Computed values

DFT-r2SCAN run on Ba2Pd6ZnGe (C2/m) finished: formation energy = -0.6 eV/atom